DFT results

According to r²SCAN, Ca3Ru4Si4 (I-43m) has a ΔE_f of -0.7 eV atom⁻¹. According to r²SCAN, BiGaHfO5 (C2/c, #15) has a ΔE_f of -2.4 eV atom⁻¹. At the r2SCAN+rVV10 level, BeBrCl (Ima2, #46) shows a ΔE_f of -1.4 eV atom⁻¹. According to r²SCAN, EuHg3 (P63/mmc) has a ΔE_f of -0.5 eV atom⁻¹. According to r2SCAN+rVV10, Tl2MnGeTe4 (I-42m, #121) has a ΔE_f of -0.3 eV atom⁻¹. According to r²SCAN, HfZr3V8 (R3m, #160) has a ΔE_f of 0.1 eV atom⁻¹. At the r2SCAN+rVV10 level, PbBrCl (R-3m, #166) shows a ΔE_f of -1.2 eV atom⁻¹. At the r²SCAN level, Sc5Zn2Ga5 (Immm, #71) shows a ΔE_f of -0.6 eV atom⁻¹. At the r²SCAN level, Ba5Ni (Cm, #8) shows a ΔE_f of 0.1 eV atom⁻¹. At the r²SCAN level, Ti3RuTe6 (R-3, #148) shows a ΔE_f of -0.7 eV atom⁻¹. At the r²SCAN level, VWPd6 (P-6m2, #187) shows a ΔE_f of -0.1 eV atom⁻¹. At the r2SCAN+U level, Ca2NpO5 (C2/c) shows a ΔE_f of -3.3 eV atom⁻¹. According to r²SCAN, Zn4Ga3Al (C2/m, #12) has a ΔE_f of 0.1 eV atom⁻¹. According to r²SCAN, CrPd2Pt5 (I4/mmm, #139) has a ΔE_f of -0.2 eV atom⁻¹. According to r²SCAN, CoNi2Cu2 (P-3m1, #164) has a ΔE_f of 0.0 eV atom⁻¹. According to r²SCAN, Ba6GaN (R-3) has a ΔE_f of -0.3 eV atom⁻¹. According to r2SCAN+U, CaCu2F6 (I4/mmm) has a ΔE_f of -2.6 eV atom⁻¹. According to r²SCAN, Zr3PbO (Cmcm, #63) has a ΔE_f of -1.3 eV atom⁻¹. At the r2SCAN+rVV10 level, C4H14MgN2O10P2 (P21, #4) shows a ΔE_f of -1.1 eV atom⁻¹. According to r²SCAN, K3ThPa2O9 (P-3m1) has a ΔE_f of -3.2 eV atom⁻¹. At the r²SCAN level, TiTa2Ir9 (P4/mmm, #123) shows a ΔE_f of -0.8 eV atom⁻¹. At the r2SCAN+rVV10 level, TlCuTiTe3 (P21/m) shows a ΔE_f of -0.5 eV atom⁻¹. At the r2SCAN+U level, K4PbPu3O12 (R-3, #148) shows a ΔE_f of -2.4 eV atom⁻¹. According to r2SCAN+U, KCrUO6 (P21/c, #14) has a ΔE_f of -2.6 eV atom⁻¹.